{"compound": "hexagonal tantalum nitride (TaN)", "space_group": "P-62m", "system": "Au diffusion via vacancies, on Ta's site, paired with a vacancy of Ta", "method": "r2SCAN", "net atomic charge of Au from Bader analysis, lowest-energy state [e]": 0.11, "magnetic moment of Au in the lowest-energy state [μ_B]": 0, "ΔV_rel (ground state) [Å3]": -2.8, "shortest Au–N interatomic distance in the most stable configuration [Å]": 2.27}
{"compound": "amorphous WO3", "system": "reaction W-O + HF → W-F + H-O of one molecule with one W-O bond, at one 1.71 Å bond picked for a low transition state, with the attacked W bonded to 5 O, and the leaving O to 1 W", "method": "r²SCAN+rVV10", "remark": "this method missed its lab check on reaction energies; a learned potential made the glass; other bonds change too; its cells are open ones, with large voids; the search is unsure in glasses with a metal; the attacked bond doesn't fully break", "reaction free energy ΔG (T = 25 °C, p = 1 bar for each gas) [eV]": -0.93, "reaction free energy ΔG (T = 400 °C, p = 1 bar for each gas) [eV]": -0.37, "reaction free energy ΔG (T = 900 °C, p = 1 bar for each gas) [eV]": 0.34}
{"compound": "ZnF2(101) slab", "system": "reaction Zn* + F* + Al(CH3)3(g) → Zn(CH3)* + AlF(CH3)2(g) at a top Zn atom (originally bonded to 5 F), 1.32 nm² cell", "method": "r²SCAN+rVV10", "remark": "not checked against measurements", "reaction energy of the ligand's uptake [eV]": -0.09}
{"compound": "gaseous Rh(EtCp)(C2H4)2", "system": "name: (ethylcyclopentadienyl)bis(ethylene)rhodium", "method": "G0W0@ωB97X-D3(BJ)//ωB97X-D3(BJ)", "remark": "not checked against measurements", "binding energy of occupied level 1 counted down from the HOMO, degenerate levels counted once [eV]": 7.2, "binding energy of occupied level 2 counted down from the HOMO, degenerate levels counted once [eV]": 7.9, "binding energy of occupied level 3 counted down from the HOMO, degenerate levels counted once [eV]": 8.4, "binding energy of occupied level 4 counted down from the HOMO, degenerate levels counted once [eV]": 8.7, "binding energy of occupied level 5 counted down from the HOMO, degenerate levels counted once [eV]": 8.9, "binding energy of occupied level 6 counted down from the HOMO, degenerate levels counted once [eV]": 10.0}
{"compound": "diamond (C)", "system": "N at a substitutional site (NC), charge -1, C3v symmetry, atom: the defect's N, with 3 C as neighbours", "method": "RPBE at r²SCAN's lattice", "Einstein frequency along the stiffest axis (all other atoms fixed) [cm^-1]": 1008}
{"compound": "orthorhombic titanium silicide (TiSi)", "space_group": "Pnma", "system": "Zn incorporated on the Ti sublattice (ZnTi), rich limits set by the pure elements or spontaneous vacancies, ignoring other compounds", "method": "optB86b-vdW on r²SCAN geometries", "remark": "not checked against measurements", "solution energy of Zn under Ti-rich conditions, relative to bulk Zn [eV]": 3.17, "solution energy of Zn under Si-rich conditions, relative to bulk Zn [eV]": 1.63}
{"compound": "a-In-Ga-O (cation ratio In:Ga = 2:1)", "system": "metal with a share of the trapped electrons at interstitial H (charge -1; with two electrons trapped on metals)", "method": "LAK on r²SCAN geometries", "remark": "such values missed their lab check, which had only other elements; a learned potential made the glass; some sites may ionize in a larger cell; some sites aren't minima in HSE06; some sites include a lasting rearrangement of the glass; most sites are probably less stable than at charge +1", "site-averaged magnitude of C_Q for ¹¹⁵In coordinated to 5 O (12 sites) [MHz]": 242}
{"compound": "a-Ga-Zn-O (cation ratio Ga:Zn = 1:1)", "system": "O atom (bonded to 2 Ga and 1 Zn; 2.96 Å from the defect) at an O vacancy (charge 0; the missing O was bonded to 1 Ga and 3 Zn; nearest metals Zn at 1.6 Å, Ga at 1.6 Å, Zn at 1.8 Å, Ga at 3.0 Å and Zn at 3.0 Å)", "method": "r2SCAN", "remark": "not checked against measurements; a learned potential made the glass; with the core hole its sign may differ", "initial-state chemical shift of the O 1s binding energy from its mean in the defect-free film [eV]": -0.23, "initial-state O 1s core-level shift (CLS) from the same atom's binding energy in the pristine structure [eV]": -0.04}
{"compound": "amorphous In-Ga-Zn oxide (In:Ga:Zn = 3:1:1)", "system": "O atom (bonded to 4 In; 3.88 Å from the defect) at an O vacancy (charge +2; the missing O was bonded to 1 In, 1 Ga and 1 Zn; nearest metals In at 2.1 Å, Ga at 2.1 Å, Zn at 2.4 Å, In at 3.2 Å and Ga at 3.3 Å)", "method": "LAK on r²SCAN geometries", "remark": "such values missed their lab check; a learned potential made the glass; the sign means little, as η is near 1", "¹⁷O quadrupole coupling C_Q (eQV_zz/h) [MHz]": -3.23}
{"compound": "orthorhombic ordered Mg0.5Zn0.5O", "space_group": "Pmc2_1", "system": "Al incorporated on the Zn sublattice (AlZn), an ordered alloy", "method": "DD-RSH-CAM", "remark": "a further charge may be stable; this method missed its lab check", "most positive stable charge state [e]": 1, "lower limit of the stable charge states [e]": 0.00}
{"compound": "gallium nitride (GaN)", "system": "Si incorporated on the N sublattice (SiN), neutral, 1 unpaired electron, 1e20 defects/cm³, averaged over directions", "method": "HSE06 (partly with r²SCAN force constants) + T-matrix and Boltzmann transport", "remark": "the same calculation in r2SCAN missed its lab check; leaves out scattering by the defect's spin or reorientation; the change in the bonds probably reaches beyond the atoms calculated; from a small supercell, whose images affect the defect strongly", "reduction in lattice thermal conductivity at 300 K [%]": 69, "extra thermal resistivity at T = 300 K [m K/kW]": 9.4}
{"compound": "the reaction RhF6* → RhF5* + F* on Rh(111) precovered with 5.0 C2H5 per nm²", "system": "1.01 nm² cell", "method": "rev-vdW-DF2", "remark": "this method missed its lab check on clean surfaces' barriers", "intrinsic activation energy of the surface step, from the adsorbed reactant [eV]": 1.08}
{"compound": "WH3Cl3···SiH3Cl product complex formed by gas-phase ligand exchange between WH2Cl4 and SiH4", "system": "singlet", "method": "ωB97M-V//ωB97X-D3(BJ) (ωB97X-V for some structures)", "remark": "not checked against measurements", "298 K enthalpy referenced to the isolated reactants [kJ mol⁻¹]": -63.8}
{"compound": "In–As bond oxidation in In(OH)2(H2O)-AsH2 (InAs cluster model) by aqueous H2O2", "system": "3 further explicit waters, etchant at 1 mol/L, multistep oxidation", "method": "ωB97M-V/SMD//B3LYP-D4", "remark": "this method missed its lab check; includes the metal's uptake of water; the metal may hold too few waters", "Gibbs energy of the intermediate relative to the separated reactants (with the bond whole and no new group other than water on the metal after the oxidant has split, 25 °C) [kJ/mol]": -264.8, "G_rel(TS2) at 25 °C (In–As bond rupture, isolated reactants = 0) [kJ mol⁻¹]": -263.3}
{"compound": "PtSSe (Se-Pt-S from the top) on ZrS2 halfway between AbC AbC and AbC BcA stacking", "system": "sites lettered from the bottom, anions in capitals, strained to a common lattice", "method": "HSE06-D3(BJ) on r²SCAN+rVV10 geometries", "remark": "not checked against measurements; sensitive to the layer spacing, which this method didn't relax", "energy difference ΔE from the AbC AbC configuration [meV per unit cell]": 52.50}
{"compound": "monoclinic ZrO2", "space_group": "P21/c", "system": "Mn on Zr's site, charge +2, spin 1/2, about C1 symmetry, nucleus: O with 1 Mn at 2.00 Å and 3 Zr at 2.21 to 2.64 Å, 2.0 Å from the atom with the most spin", "method": "PBEsol on HSE06 geometries", "remark": "the ground state is unsure; may be spin-contaminated", "isotropic part of the ¹⁷O hyperfine tensor [MHz]": 9.24, "A_dip(¹⁷O) (A∥ = A_iso + 2A_dip) [MHz]": -12.1, "¹⁷O quadrupole coupling constant [MHz]": -2.56, "site spin magnetisation (Voronoi-cell integration) [electrons]": -0.064}
{"compound": "H-terminated Si0.5Ge0.5(100)-(2×1) (one H per dimer atom)", "system": "W atom (in F5W; bonded to 5 F, and to Si of the surface) of the adsorbed product of the step Si-H* + WF6 → Si-WF5* + HF, coverage 0.82 per nm²", "method": "PBEsol ΔSCF on r²SCAN+rVV10 geometries", "remark": "its lab check passed, but had no case like this; one random arrangement of the alloy; its calibration, in a metal, may not carry over; the product may have lower forms; less sure, as electrons probably drifted into a level that the hole pulls down; less sure for a transition metal in a compound", "W 4f7/2 BE (vs. E_vac of the adsorbate-free surface, one-point calibration to experiment) [eV]": 39.58}
{"compound": "the reaction MoCl5* + Si* → MoCl4* + SiCl* on Mo(321) precovered with 5.4 Si per nm²", "system": "1.11 nm² cell", "method": "r²SCAN+rVV10//rev-vdW-DF2", "remark": "the same calculation in rev-vdW-DF2 missed its lab check on clean surfaces' barriers; the clean surface was searched harder than the layer; the clean surface's value is doubtful; the top lies below the separated reactants or products", "change in apparent activation energy relative to the clean surface, both measured from the gas phase [eV]": 1.82}
{"compound": "SiC", "space_group": "P63mc", "system": "interstitial B at the Si core of the Frank partial of vacancy type, 4H polytype, Burgers vector 1/4[0001], line along ⟨11-20⟩, fault plane (0001), lowest core structure found, one defect per 12.3 Å of line", "method": "HSE06 on r²SCAN geometries", "remark": "the same calculation in r2SCAN missed its lab check in Si; the clean core has a lower form, which was corrected for", "segregation energy to the dislocation for charge state +1, sign chosen so that positive means attraction [eV]": 3.89, "segregation energy to the dislocation for charge state +2, sign chosen so that positive means attraction [eV]": 3.10}
{"compound": "bare Ta(110)", "system": "ordered monolayer of the thiol C6H5F9S (R-SH → RS* + ½ H2, R = 1H,1H,2H,2H-perfluorohexyl), 2.61 molecules per nm², 1 per cell", "method": "optB88-vdW on rev-vdW-DF2 geometries", "remark": "not checked against measurements; noisy by about 0.05 eV", "work function Φ of the uncoated substrate [eV]": 4.99}
{"compound": "orthorhombic zirconium silicide (ZrSi2)", "space_group": "Cmcm", "system": "free-standing (001) slab, 1.1 nm thick,, 6 atomic layers, 300 K, current along [100]", "method": "PBEsol + non-self-consistent spin-orbit coupling on rescaled r²SCAN geometries", "remark": "not checked against measurements", "ballistic conductance normalised to width [G₀/nm]": 4.78, "Sharvin conductance per unit area [×10¹⁵ S/m²]": 0.339, "ballistic conductance per unit area relative to bulk": 1.00, "conductivity normalised by its bulk value at the same constant τ": 0.838}
{"compound": "orthorhombic Pd-In compound Pd2In", "space_group": "Pnma", "method": "LAK", "remark": "not checked against measurements", "G/A (ballistic) across (111) [×10¹⁵ S/m²]": 0.605, "orientation-averaged ballistic conductance per unit area [×10¹⁵ S/m²]": 0.595}
{"compound": "clean W(110)", "system": "surface W atom (bonded to 10 W, and to Al of the adsorbate; level with the adsorbate-free surface's top heavy atom; one of 4 alike) beside the adsorbed product of the step AlMe2* → AlMe* + Me* (earlier: AlMe3 monomer dissociates at its bond to Me), coverage 0.88 per nm²", "method": "r²SCAN+rVV10", "remark": "the product may have lower forms", "d_min(W–W) [Å]": 2.66, "longest W–W bond length [Å]": 3.26, "length of the W-Al bond to the adsorbed species [Å]": 2.64}
{"compound": "gas-phase formation of SnH3Cl and AlH2Cl from SnH2Cl2 and AlH3 via ligand exchange", "method": "ωB97M-V//ωB97X-D3(BJ)", "remark": "not checked against measurements", "298 K reaction enthalpy [kJ mol⁻¹]": -80.6, "ΔrG(100 °C, 1 bar) [kJ mol⁻¹]": -83.7, "ΔrG(200 °C, 1 bar) [kJ mol⁻¹]": -84.6, "ΔrG(300 °C, 1 bar) [kJ mol⁻¹]": -85.5, "ΔrG(400 °C, 1 bar) [kJ mol⁻¹]": -86.4}
{"compound": "HfZrO4", "space_group": "Pc", "system": "La on Hf's site next to interstitial H, polar orthorhombic phase, Hf and Zr in alternate (001) planes, charge 0, atom: O with 2 Zr at 2.13 to 2.23 Å, 1 Hf at 2.17 Å and 1 La at 2.45 Å, 2.4 Å from the defect", "method": "r2SCAN", "ground-state Bader charge of O [e]": -1.35, "Δq_Bader(O) relative to the pristine bulk [e]": -0.01}
{"compound": "monoclinic HfO2", "space_group": "P2_1/c", "system": "S incorporated on the O sublattice next to N incorporated on the O sublattice (SO–NO), charge 0, spin 1/2, on the O site with 4 Hf at a mean 2.20 Å and the O site with 3 Hf at a mean 2.08 Å, about C1 symmetry, nucleus: Hf with 5 O at 2.06 to 2.25 Å, 1 N at 2.18 Å and 1 S at 2.59 Å, 2.18 Å from the atom with the most spin", "method": "PBEsol on HSE06 geometries", "remark": "this charge is never the stable one; the isotropic part lacks core polarization", "¹⁷⁷Hf Fermi contact hyperfine interaction [MHz]": -13.2, "¹⁷⁷Hf dipolar HFC A_dip (A∥ = A_iso + 2A_dip) [MHz]": 2.18}
{"compound": "β-Ga2O3", "system": "Zn incorporated on the Ga sublattice next to Hf incorporated on the Ga sublattice (ZnGa–HfGa), charge +1, spin 1/2, on the Ga site with 4 O at a mean 1.84 Å and the Ga site with 6 O at a mean 2.00 Å, about C1 symmetry, nucleus: Ga with 4 O at 1.81 to 1.90 Å, 1.9 Å from the atom with the most spin", "method": "HSE06", "⁶⁹Ga quadrupolar coupling constant CQ [MHz]": 28.9, "ηQ": 0.72, "site spin magnetisation (Voronoi-cell integration) [electrons]": -0.005, "Ns↑ − Ns↓ in the atom's PAW sphere [electrons]": -0.004, "local p-channel spin population (PAW-sphere projection) [electrons]": -0.008, "d-projected spin magnetization within the atom's PAW sphere [electrons]": 0.004}
{"compound": "a-In-Ga-O (cation ratio In:Ga = 1:2)", "system": "O atom (bonded to 1 In and 2 Ga; 2.86 Å from the defect) at an O vacancy holding one H (charge +1; as H on metal; the missing O was bonded to 1 In and 2 Ga; nearest metals Ga at 1.9 Å, In at 2.2 Å, Ga at 2.3 Å, Ga at 3.1 Å and Ga at 3.7 Å)", "method": "LAK on r²SCAN geometries", "remark": "such values missed their lab check; a learned potential made the glass", "¹⁷O quadrupole coupling C_Q (eQV_zz/h) [MHz]": 4.43}
{"compound": "sapphire (Al2O3)", "system": "Ga incorporated on the Al sublattice next to Ga incorporated on the Al sublattice (GaAl–GaAl), charge 0, atom: O with 2 Al at 1.85 Å and 2 Ga at 2.05 Å, 2.0 Å from the defect", "method": "r²SCAN ΔSCF", "remark": "such values missed their lab check", "O 1s binding energy shift with respect to the pristine bulk [eV]": -0.28, "O 1s BE shift due to initial-state effects, relative to the perfect lattice [eV]": 0.04, "final-state term of the O 1s CLS (referenced to the defect-free bulk) [eV]": -0.32}
{"compound": "W/o-Hf0.5Zr0.5O2/W stack in short circuit ((001)-oriented Pca2_1 film, (110)-oriented metal)", "system": "8 cation planes thick, ordered alloy, at +2% biaxial strain, bcc W strained to fit the film, abrupt single-domain model, polarization counted from cubic fluorite", "method": "TASK on r²SCAN+rVV10 geometries", "remark": "not checked against measurements", "electric field in the film perpendicular to the interfaces (positive in the polarisation direction) [MV/cm]": 3.9}
{"compound": "amorphous In-Ga-Zn oxide (In:Ga:Zn = 1:4:1)", "system": "O atom (bonded to 1 In and 2 Ga; 3.17 Å from the defect) at an O vacancy (charge +2; the missing O was bonded to 1 In and 2 Ga; nearest metals In at 1.8 Å, Ga at 2.2 Å, Ga at 2.5 Å, In at 3.2 Å and Ga at 3.5 Å)", "method": "HSE06 on r²SCAN geometries", "remark": "such values missed their lab check; a learned potential made the glass; includes a lasting rearrangement of the glass", "¹⁷O quadrupole coupling C_Q (eQV_zz/h) [MHz]": 6.34}
{"compound": "O-deficient site (V_O) with added N close to the a-HfO2/a-InGa3Zn2O8 interface", "system": "1.4 Å into the amorphous InGa3Zn2O8 from interface 1", "method": "r2SCAN", "remark": "one site in one model; the glass itself may hold the carrier; the passivant doesn't stay bonded at the defect; the defect moves or rebonds away from this site; a nearby site is lower; a lower state of another sort isn't counted; includes a wider rearrangement of the stack; an unsure charge correction; its depth differs with its charge; the same calculation in HSE06 missed its lab check", "(+4/+3) charge transition level above the VBM of amorphous InGa3Zn2O8 [eV]": 1.69}